{"formula": "Au₁ on hydroxylated α-Al2O3(0001) (15.3 bridging OH nm⁻²)", "xc": "r2SCAN+rVV10", "shortest adatom–H bond length at the saddle point of the hop with the lowest activation energy [Å]": 2.50, "zTS − z_top(clean) for the lowest-barrier hop [Å]": 1.42, "q_Bader at the saddle point of the easiest hop [e]": -0.08, "abs(ms) of the adatom from Hirshfeld partitioning, saddle point of the lowest-barrier hop [μ_B]": 0.81}
{"formula": "isolated Au atom adsorbed on diamond(111) capped by a full monolayer of H, one per top C atom", "xc": "r2SCAN+rVV10", "shortest adatom–H bond length at the saddle point of the hop with the lowest activation energy [Å]": 1.90, "zTS − z_top(clean) for the lowest-barrier hop [Å]": 1.89, "q_Bader at the saddle point of the easiest hop [e]": -0.18, "abs(ms) of the adatom from Hirshfeld partitioning, saddle point of the lowest-barrier hop [μ_B]": 0.70}